formula & space group & system & method & remark & result \\
\hline
Ni$_2$SeTe & - & nanosheet & RPBE & - & near-Fermi-level density of states (DOS, window half-width ≈ 0.2 eV) 1.361 states/eV per atom \\
orthorhombic Sn$_2$GeC$_2$ & #44 & - & DFT-LDA & doubtful: the cells may differ in a second way, such as a distortion that only some of them made, so their differences needn't come from the stated change & near-Fermi-level density of states (DOS, window half-width ≈ 0.2 eV) 0.281 states/eV per atom \\
trigonal WTaSTe$_3$ & #156 & - & vdW-DF-C09 & - & near-Fermi-level density of states (DOS, window half-width ≈ 0.2 eV) 0.743 states/eV per atom \\
NaSn2As2 & R-3m & - & DFT-LDA & - & near-Fermi-level density of states (DOS, window half-width ≈ 0.2 eV) 0.341 states/eV per atom \\
tetragonal Al$_3$In & #139 & +2% biaxial strain in the (001) plane & r²SCAN & - & near-Fermi-level density of states (DOS, window half-width ≈ 0.2 eV) 0.398 states/eV per atom; mean Fermi velocity ⟨v$_F$⟩ 14.24 10⁵ m/s \\
trigonal WMo$_2$CrN$_4$ & #156 & -1.5% biaxial strain in the (0001) plane & GGA-PBEsol & doubtful & near-Fermi-level density of states (DOS, window half-width ≈ 0.2 eV) 0.475 states/eV per atom \\
FeCoNi2B4 & Pmm2 & +4.5% shear strain between [100] and [010] & rSCAN & - & near-Fermi-level density of states (DOS, window half-width ≈ 0.2 eV) 0.339 states/eV per atom; spin polarization near the Fermi level 5.16 %; largest single-site spin moment (m$_{max}$) 1.712 μ_B \\
Hf2Ti3N5 & I4/mmm & +1.5% uniaxial strain along [100] & GGA-PBEsol & - & near-Fermi-level density of states (DOS, window half-width ≈ 0.2 eV) 0.375 states/eV per atom; E$_{strain}$ 3.010 meV/atom; uniaxial stress (+ tensile, − compressive) 6.341 GPa \\
orthorhombic AuAg$_3$ & #65 & +3% uniaxial strain along [001], other dimensions held & DFT-LDA & - & near-Fermi-level density of states (DOS, window half-width ≈ 0.2 eV) 0.289 states/eV per atom \\
rhombohedral PdCoSi$_4$ & #166 & - & GGA-PBEsol & - & near-Fermi-level density of states (DOS, window half-width ≈ 0.2 eV) 0.177 states/eV per atom \\
hexagonal MgZr & #187 & - & r²SCAN & - & near-Fermi-level density of states (DOS, window half-width ≈ 0.2 eV) 0.598 states/eV per atom \\
Ti2InC & P63/mmc & at 12 GPa & r²SCAN & - & near-Fermi-level density of states (DOS, window half-width ≈ 0.2 eV) 0.279 states/eV per atom \\
Na4MgAu & I422 & -1.5% biaxial strain in the (110) plane & GGA-PBEsol & - & near-Fermi-level density of states (DOS, window half-width ≈ 0.2 eV) 0.394 states/eV per atom; E$_{strain}$ 2.145 meV/atom; avg. in-plane stress (+ = tension) -0.739 GPa \\
rock-salt silicon carbide & - & - & GGA-PBEsol & - & near-Fermi-level density of states (DOS, window half-width ≈ 0.2 eV) 0.140 states/eV per atom; ΔE relative to Cm -193.9 meV/atom \\
HfSnS4 & Cmmm & -0.8% biaxial strain in the (001) plane & r²SCAN & - & near-Fermi-level density of states (DOS, window half-width ≈ 0.2 eV) 0.038 states/eV per atom; E$_{strain}$ 1.271 meV/atom; avg. in-plane stress (+ = tension) -1.051 GPa \\
rhombohedral CuIn & #166 & - & GGA-PBE & - & near-Fermi-level density of states (DOS, window half-width ≈ 0.2 eV) 0.376 states/eV per atom; mean Fermi velocity ⟨v$_F$⟩ 11.87 10⁵ m/s \\
Ga4O4TeSe & Cmmm & - & r²SCAN & doubtful & near-Fermi-level density of states (DOS, window half-width ≈ 0.2 eV) 0.198 states/eV per atom \\
orthorhombic HfZr$_2$RuN$_2$ & #38 & - & GGA-PBEsol & - & near-Fermi-level density of states (DOS, window half-width ≈ 0.2 eV) 0.672 states/eV per atom \\
trigonal HfZrCN & #156 & - & r2SCAN+rVV10 & - & near-Fermi-level density of states (DOS, window half-width ≈ 0.2 eV) 0.284 states/eV per atom; mean Fermi velocity ⟨v$_F$⟩ 5.576 10⁵ m/s \\
Cu2FBr & Pmmn & - & GGA-PBE & doubtful & near-Fermi-level density of states (DOS, window half-width ≈ 0.2 eV) 0.115 states/eV per atom \\
α-zirconium & #194 & - & r²SCAN & - & near-Fermi-level density of states (DOS, window half-width ≈ 0.2 eV) 0.844 states/eV per atom; mean Fermi velocity ⟨v$_F$⟩ 3.419 10⁵ m/s \\
trigonal SnBiBr & #156 & - & PBE+D3(BJ) & doubtful & near-Fermi-level density of states (DOS, window half-width ≈ 0.2 eV) 0.441 states/eV per atom \\
Sb2TiScO6 & Pmm2 & - & r²SCAN & - & near-Fermi-level density of states (DOS, window half-width ≈ 0.2 eV) 0.223 states/eV per atom; spin polarization near the Fermi level 70.25 %; largest single-site spin moment (m$_{max}$) 0.494 μ_B \\
ZrSnTe4 & P2/m & - & DFT-LDA & - & near-Fermi-level density of states (DOS, window half-width ≈ 0.2 eV) 0.497 states/eV per atom \\
tetragonal CuCo$_2$O$_3$ & #139 & - & GGA-PBE & not the ground state & near-Fermi-level density of states (DOS, window half-width ≈ 0.2 eV) 1.214 states/eV per atom; spin polarization near the Fermi level -66.00 %; largest single-site spin moment (m$_{max}$) 2.428 μ_B \\
hexagonal RuPt & #187 & at 6 GPa & r²SCAN & - & near-Fermi-level density of states (DOS, window half-width ≈ 0.2 eV) 1.302 states/eV per atom; mean Fermi velocity ⟨v$_F$⟩ 3.747 10⁵ m/s \\
tetragonal sodium zinc antimonide (NaZnSb) & #129 & - & GGA-PBE & - & near-Fermi-level density of states (DOS, window half-width ≈ 0.2 eV) 0.102 states/eV per atom \\
cubic SrIr$_2$ & #227 & - & PW91+SOC & - & near-Fermi-level density of states (DOS, window half-width ≈ 0.2 eV) 1.023 states/eV per atom \\
RhCo2Al6 & P4/mmm & at 4 GPa & PW91 & - & near-Fermi-level density of states (DOS, window half-width ≈ 0.2 eV) 0.442 states/eV per atom \\
cubic Hg$_3$GaN & #221 & - & r²SCAN & - & near-Fermi-level density of states (DOS, window half-width ≈ 0.2 eV) 0.519 states/eV per atom \\
B1 vanadium carbide & - & - & GGA-PBE & - & near-Fermi-level density of states (DOS, window half-width ≈ 0.2 eV) 0.571 states/eV per atom; mean Fermi velocity ⟨v$_F$⟩ 4.620 10⁵ m/s; free-carrier plasma energy averaged over all directions 6.083 eV; bulk resistivity × MFP, directional mean 6.420 10⁻¹⁶ Ω m² \\
ZrTaSiGe & Pmm2 & +1% biaxial strain in the (010) plane & GGA-PBE & - & near-Fermi-level density of states (DOS, window half-width ≈ 0.2 eV) 0.438 states/eV per atom \\